DFT results

Calculations on Mg_i in amorphous LaAlO3 (most stable site in each amorphous cell, cell-averaged) with DD-PBE0 on r2SCAN geometries (remark: not checked against measurements; a learned potential made the glass; charge or spin leaves the guest in some cells; a charge between them is left out, as it didn't stay on the guest) yield an ε(2+/0) − Ev of 5.29 eV.
With RPBE//r2SCAN+rVV10, we obtain for the reaction Ni* + 2 Cl* + PF3(g) → Ni vacancy + NiCl2(PF3)(g) at a top Ni atom (originally bonded to 5 Cl) on (10-14) facet of NiCl2 (lateral cell area of 1.44 nm²) (remark: not checked against measurements; another spin state is close in energy) a total reaction energy per atom removed of 1.01 eV.